formula  space group  case  theory  DOS within ~0.4 eV of E$_{F}$ [states/eV per atom]
Pt7Cu  Fm-3m  Sb substituting for Pt (next to 2 Cu and 10 Pt), 1 in 28  HSE06  0.746